Simulation summary

Q: What does r2SCAN+rVV10 give for the reaction Hf* + 4 F* + 2 CH3COOH(g) → Hf vacancy + HfF2(CH3COO)2(g) + 2 HF(g) at a top Hf atom (originally bonded to 6 F; already out on the surface, 6.3 Å from its lattice site) on fluorinated (-111) surface of monoclinic HfO2 with 18.3 F atoms per nm² (reconstructed surface, 1.31 nm² cell) (remark: this method missed its lab check on which materials etch; the surface has many rebuilt forms, and lower ones may exist; the surface is metastable, as it has a lower form)?
A: The net reaction energy per atom removed is 2.66 eV.

Q: What does HSE06-D3(BJ)//r2SCAN+rVV10 give for the reaction Sc* + 3 F* + NH3(g) → Sc vacancy + ScF2(NH2)(g) + HF(g) at a top Sc atom (originally bonded to 5 F) on ScF3(100) at its fivefold site (1.62 nm^2 surface supercell) (remark: r2SCAN+rVV10 missed its lab check on which materials etch; includes a rearrangement of the surface; the vacancy's form may be peculiar to r2SCAN+rVV10)?
A: The net reaction energy per atom removed is 7.05 eV.

Q: What does rev-vdW-DF2//r2SCAN+rVV10 give for the etch reaction NiCl2(s) + 2 CH3COOH(g) → Ni(CH3COO)2(g) + 2 HCl(g) of bulk NiCl2 (R-3m) (remark: only r2SCAN+rVV10 has a lab check's verdict; a structure isn't fully relaxed; another spin state is close in energy)?
A: The net reaction energy per atom removed is 1.98 eV.

Q: What does r2SCAN+rVV10 give for the reaction Mg* + 2 F* + THF(g) → Mg vacancy + MgF2(THF)(g) at a top Mg atom (originally bonded to 5 F) on MgF2(110) surface (1.58 nm^2 surface supercell) (remark: not checked against measurements)?
A: The net reaction energy per atom removed is 4.88 eV.

Q: What does RPBE//r2SCAN+rVV10 give for the reaction Y* + 3 HCl(g) + 2 THF(g) → Y vacancy holding 3 H + YCl3(THF)2(g) at a top Y atom (originally bonded to 5 O) on bare bixbyite Y2O3(111) (1.94 nm² cell) (remark: not checked against measurements)?
A: The net reaction energy per atom removed is -2.43 eV.

Q: What does r2SCAN+rVV10 give for the reaction Al* + 3 F* + Hacac(g) → Al vacancy + AlF2(acac)(g) + HF(g) at a top Al atom (originally bonded to 6 F) on six-coordinate site of α-AlF3(01-12) (1.92 nm^2 surface supercell) (remark: this method missed its lab check on which materials etch)?
A: The net reaction energy per atom removed is 4.56 eV.

Task: estimate the r2SCAN+rVV10 result for the reaction Cu* + Br* + 2 pyridine(g) → Cu vacancy + CuBr(py)2(g) (py = pyridine) at a top Cu atom (originally bonded to 3 Br) on CuBr(110) surface (1.78 nm^2 surface supercell) (remark: not checked against measurements; the whole slab distorted, so it may not be the real surface).
Answer: net reaction energy per atom removed 0.17 eV

Task: estimate the RPBE//r2SCAN+rVV10 result for the reaction Hf* + 4 F* + 2 Htfac(g) → Hf vacancy + HfF2(tfac)2(g) + 2 HF(g) (tfac = trifluoroacetylacetonate) at a top Hf atom (originally bonded to 6 F) on HfF4(100) surface (1.52 nm^2 surface supercell) (remark: r2SCAN+rVV10 missed its lab check on which materials etch).
Answer: net reaction energy per atom removed 1.12 eV

Task: estimate the RPBE//r2SCAN+rVV10 result for the etch reaction BaF2(s) + HCl(g) → BaFCl(g) + HF(g) of BaF2 bulk (Fm-3m) (remark: only r2SCAN+rVV10 has a lab check's verdict).
Answer: net reaction energy per atom removed 2.57 eV

Q: What does r2SCAN+rVV10 give for the etch reaction LaCl3(s) + 2 C2H6(g) → LaCl(C2H5)2(g) + 2 HCl(g) of bulk LaCl3 (P63/m)?
A: The net reaction energy per atom removed is 8.84 eV.

Task: estimate the HSE06-D3(BJ)//r2SCAN+rVV10 result for the reaction Zn* + 2 F* + H(Me2amd)(g) → ZnF(Me2amd)(g) + HF(g) (Me2amd = N,N'-dimethylacetamidinate) at the added Zn atom (originally bonded to 5 F) on ZnF2(110) with a single ZnF2 unit added (1.65 nm^2 surface supercell) (remark: r2SCAN+rVV10 missed its lab check on which materials etch).
Answer: net reaction energy per atom removed 1.97 eV

Q: What does rev-vdW-DF2//r2SCAN+rVV10 give for the etch reaction NiF2(s) + C2H6(g) → NiF(C2H5)(g) + HF(g) of NiF2 bulk (P42/mnm) (remark: only r2SCAN+rVV10 has a lab check's verdict; another spin state is close in energy)?
A: The net reaction energy per atom removed is 3.04 eV.